Simulation summary

compound & space group & case & theory & formation energy [eV per atom] \\
\hline
Na1 Te4 Tl3 & I422 & - & r2SCAN+rVV10 & -0.39 \\
Bi3 O6 Sc1 & R-3 & - & r2SCAN & -1.87 \\
Pt4 Sb2 Se3 Sn3 & R3 & - & r2SCAN & -0.60 \\
Ni2 S3 Tl1 & R-3m & - & r2SCAN & -0.49 \\
tin monophosphide & P-3m1 & ISPIN = 1 & r2SCAN & 0.03 \\
F3 Hg1 Na1 & R3c & - & r2SCAN & -2.13 \\
LaCoGe2 & Cmcm & - & r2SCAN & -0.65 \\
(NF4)(HF2) & I-4m2 & - & rev-vdW-DF2 & -0.64 \\